Computed values

crystal  system  theory  remark  C 1s BE shift due to initial-state effects, relative to the C-on-Al defect at q = +1 [eV]
α-aluminium oxide  (C(O) + Si(Al)) complex, charge -3, atom: C with 1 Si at 1.70 Å and 3 Al at 1.88 to 1.96 Å, part of the defect  r2SCAN ΔSCF  such values missed their lab check  -12.95